Simulation summary

According to DFT-PBEsol, YV2Ge2 (I4/mmm) has a theoretical Eg of 0.00 eV.

According to GAM, gamma-TiCu (P4/nmm) (+2.4% biaxial strain in the (100) plane, other dimensions held) has a theoretical Eg of 0.00 eV.

At the DFT (LDA) level, tetragonal AlAgGeSe4 (#82) shows a theoretical Eg of 1.25 eV. Measurements on AlAgGeSe4 (phase not stated) find a band gap of 2.02 eV.

At the DFT-HSE06 level, rhombohedral Ba3As2O8 (#166) shows a theoretical Eg of 6.28 eV.

At the DFT-HSE06 level, trigonal Al3Cu2Ru (#164) shows a theoretical Eg of 0.00 eV.

According to DFT-r2SCAN, tetragonal Fe2CaSi2N (#139) has a theoretical Eg of 0.00 eV.

According to DFT-HSE06, orthorhombic RhIr2Ta3Zr6 (#65) (+1.5% (100) biaxial strain) has a theoretical Eg of 0.00 eV.

At the HSE12s level, orthorhombic ordered In0.4Ga0.6As (#44) shows a theoretical Eg of 0.85 eV. In the lab, In0.4Ga0.6As (alloy, F-43m) shows a band gap of 0.9 eV (polycrystal, direct, n-type, extrapolated to 0 K, optical absorption).